Simulation summary

When Zn3Si2S7 (P42/mnm, no. 136) is calculated with r2SCAN, the total magnetic moment per atom is 0.00 μB/atom. We ran r2SCAN+U on Li2CoF4 (Imma, no. 74) and found that its maximum on-site magnetic moment is 2.62 Bohr magnetons, its volume magnetization μ0M is 0.00 T and its energy by which FM order is favored over the best competing order is 0.0 meV per magnetic atom. We ran an optimally tuned hybrid (PBE-based) on chalcostibite-type copper antimony diselenide and found that its optimally tuned short-range exact-exchange fraction is 24.7 % and its spatial spread of the Wannier orbital on which the hybrid functional is tuned is 3.52 Å². We ran r2SCAN on MnCo2 (I4/mmm) and found that its N(EF) is 0.339 per eV per atom. We ran PBE on La2IrI2 (R-3m) and found that its total magnetic moment per atom is 0.00 μB/atom. We ran r2SCAN on K2CoI4 (P21/m, no. 11) and found that its formation enthalpy is -1.11 eV/atom. When manganese sulphate (Pc, no. 7) is calculated with PBE, the theoretical density is 2.33 g cm⁻³, the energy relative to competing phases is 6 meV atom⁻¹ and the energy of cohesion is 4.64 eV/atom. In the lab, MnSO4 (α, Cmcm) shows a density of 3.47 g/cm³ (X-ray density, from lattice constants). When SrIrIn4 (Fmmm, no. 69) (ISPIN = 1) is calculated with r2SCAN, the formation enthalpy is -0.34 eV/atom. When U5C3S2 (R-3m) is calculated with r2SCAN (remark: the magnetic order is undecided), the total magnetic moment per atom is 0.00 μB/atom. When AuPSe4 (P42/mcm, no. 132) is calculated with HSE06, the calculated band-gap energy is 0.98 eV. When La3AlO (Pm-3m) is calculated with r2SCAN, the mean atomic volume is 25.6 Å^3/atom. When BeP2O4F4 (I-4, no. 82) is calculated with an optimally tuned hybrid (PBE-based), the min. direct gap minus Eg (optimally tuned hybrid DFT) is 0.00 eV, the optimally tuned short-range exact-exchange fraction is 41.6 % and the spatial spread of the Wannier orbital on which the hybrid functional is tuned is 2.00 Å². When FeBPO4(OH)2 (P3221, no. 154) is calculated with r2SCAN+U, the K0 is 96 GPa. When CsMgSb (P63/mmc, no. 194) is calculated with HSEsol, the mean atomic volume is 39.6 Å^3/atom. When KOsO2F2 (I4/mcm) is calculated with r2SCAN+rVV10, the formation enthalpy is -1.98 eV/atom. When CuZnTaSe4 (I222) is calculated with vdW-DF-cx, the layer exfoliation energy is 18.5 meV/Å². We ran r2SCAN on SrSnF6 (R-3, no. 148) and found that its G-modulus is 7 GPa and its Young's modulus (Y) is 12 GPa. We ran r2SCAN on CaFe3N4 (I-42m, no. 121) and found that its theoretical density is 4.62 g cm⁻³, its energy of cohesion is 4.70 eV/atom and its N(EF) is 0.304 per eV per atom. We ran r2SCAN on Zr8O (P-3m1, no. 164) and found that its theoretical density is 6.50 g cm⁻³, its energy of cohesion is 6.04 eV/atom and its N(EF) is 0.637 per eV per atom. When manganese aluminum oxide (I-4, no. 82) is calculated with r2SCAN, the theoretical density is 3.28 g cm⁻³, the energy relative to competing phases is 115 meV atom⁻¹ and the energy of cohesion is 5.93 eV/atom. Experimentally, MnAl2O4 (galaxite, Fd-3m) has a density of 4.04 g/cm³ (natural mineral). When ScTaPd2Sn2 (I-42d, no. 122) is calculated with HSE06, the calculated band-gap energy is 0.85 eV. When RbBeP (Pnma) is calculated with r2SCAN+rVV10, the theoretical density is 2.87 g cm⁻³, the energy relative to competing phases is -110 meV atom⁻¹ and the energy of cohesion is 3.35 eV/atom. We ran PBE on ScCr2Te4 (C2/m, no. 12) and found that its mean atomic volume is 26.5 Å^3/atom. We ran r2SCAN+D4 on zirconium nitride chloride (R-3m, no. 166) and found that its total magnetic moment per atom is 0.00 μB/atom. We ran HSE06 on ScGaI6 (R3, no. 146) and found that its calculated minimum direct band gap is 2.17 eV. We ran PBE on Ca3TlN (Pm-3m, no. 221) and found that its total magnetic moment per atom is 0.00 μB/atom. We ran r2SCAN+U on Cr2NbO6 (C2/m, no. 12) (remark: the magnetic order is undecided) and found that its maximum on-site magnetic moment is 2.18 Bohr magnetons, its volume magnetization μ0M is 0.00 T and its energy by which FM order is favored over the best competing order is -1 meV per magnetic atom. We ran r2SCAN+rVV10 on BiZnPd2O6 (Cccm, no. 66) and found that its calculated band-gap energy is 0.00 eV. When TlMnO2 (P-1, no. 2) is calculated with r2SCAN+U+rVV10, the mean atomic volume is 15.6 Å^3/atom. We ran r2SCAN+U on Li2Ni3RuO8 (Cm, no. 8) and found that its total magnetic moment per atom is 0.14 μB/atom. When LuFe2Si2 (I4/mmm, no. 139) is calculated with r2SCAN, the G-modulus is 70 GPa and the Young's modulus (Y) is 178 GPa. We ran r2SCAN+U on karrooite (magnesium dititanate) and found that its theoretical density is 3.64 g cm⁻³ and its energy relative to competing phases is -1 meV atom⁻¹. Experimentally, MgTi2O5 (Cmcm) has a density of 3.58 g/cm³.